First-principles data

intermetallic Hf4Mn(110) [I4/m], thickness t = 10.9 Å
functional: hybrid DFT (HSE06)
remark: doubtful: it includes the strain energy of another functional's geometry
surface energy σ: 1.8 J m-2

intermetallic Sc2IrAl(110) [P4/mmm], thickness t = 4.7 Å
functional: r2SCAN+rVV10
remark: doubtful: it includes the strain energy of another functional's geometry
surface energy σ: 1.7 J m-2

intermetallic RuRh4Pt4(100) [I4/mmm], thickness t = 16.3 Å
functional: hybrid DFT (HSE06)
remark: doubtful: it includes the strain energy of another functional's geometry
surface energy σ: 2.3 J m-2

intermetallic IrCo(11-20) [P-6m2], thickness t = 6.6 Å
functional: DFT (LDA)
remark: doubtful: it includes the strain energy of another functional's geometry
surface energy σ: 3.3 J m-2

LaYAl2 [P4/mmm], (110) surface, 5.2 Å film
functional: vdW-DF3-opt1
remark: doubtful: it includes the strain energy of another functional's geometry
surface energy σ: 1.1 J m-2

aluminum vanadium oxide (AlVO4) [Cmcm], (110)-oriented surface, thickness t = 9.1 Å
functional: DFT (r2SCAN)
surface energy σ: 1.5 J m-2

AgCsTeCl6(11-20) [P312], thickness t = 6.9 Å
functional: DFT-PBEsol
surface energy σ: 0.1 J m-2

PdCaBN(100) [P4/nmm], thickness t = 13.1 Å
functional: SCAN+rVV10
remark: doubtful: it includes the strain energy of another functional's geometry
surface energy σ: 1.6 J m-2

Rh4Pt5 [I4/mmm], (100) surface, 8.2 Å film
functional: DFT (r2SCAN)
surface energy σ: 2.4 J m-2

magnesium rhodium silicide (Mg2Rh3Si) [Cmmm], (010)-oriented surface, thickness t = 6.3 Å
functional: hybrid DFT (HSE06)
remark: doubtful: it includes the strain energy of another functional's geometry
surface energy σ: 1.9 J m-2

CsSbF4(100) [C2], thickness t = 3.8 Å
functional: DFT-PBEsol
surface energy σ: 0.1 J m-2

intermetallic Co2Pd3Ni4(001) [C2/m], thickness t = 11.0 Å
functional: DFT-PBEsol
surface energy σ: 2.3 J m-2

intermetallic Ba8Mg(110) [I4/mmm], thickness t = 10.1 Å
functional: DFT-PBEsol
surface energy σ: 0.4 J m-2

LiCsSeO4(110) [F-43m], thickness t = 5.8 Å
functional: MACE-MPA-0 (machine-learned potential)
surface energy σ: 0.2 J m-2

MnGa2O4 [C2/m], (010) surface, 6.0 Å film
functional: DFT-PBEsol
remark: not the ground state
surface energy σ: 0.9 J m-2

FrAgS [Cmcm], (100) surface, 10.7 Å film
functional: PET-MAD-S 1.6 (machine-learned potential)
surface energy σ: 0.2 J m-2

indium tin antimonide (InSn2Sb) [I-42d], (110)-oriented surface, thickness t = 9.3 Å
functional: mBEEF
remark: doubtful: it includes the strain energy of another functional's geometry
surface energy σ: 0.5 J m-2

CdHg3ZnTe5 [Imm2], (100) surface, 9.1 Å film
functional: Stillinger-Weber (force field)
surface energy σ: 0.5 J m-2

Pt5Cu [C2/m], (110) surface, 8.0 Å film
functional: MEAM (force field)
surface energy σ: 2.0 J m-2

zinc titanium oxide (ZnTiO3) [Cmc21], (110)-oriented surface, thickness t = 11.8 Å
functional: r2SCAN+rVV10
surface energy σ: 1.4 J m-2

intermetallic Ta4In(001) [I4/m], thickness t = 6.9 Å
functional: DFT-PBEsol
surface energy σ: 2.5 J m-2

yttrium scandium selenide (Y4ScSe4) [I4/m], (110)-oriented surface, thickness t = 6.2 Å
functional: SevenNet-l3i5 (machine-learned potential)
surface energy σ: 0.5 J m-2

Nb3W2Mo4 [P-3m1], (10-10) surface, 3.9 Å film
functional: hybrid DFT (HSE06)
remark: doubtful: it includes the strain energy of another functional's geometry
surface energy σ: 3.2 J m-2

intermetallic TaWAu(100) [P4/nmm], thickness t = 4.9 Å
functional: hybrid DFT (HSE06)
remark: doubtful: it includes the strain energy of another functional's geometry
surface energy σ: 2.7 J m-2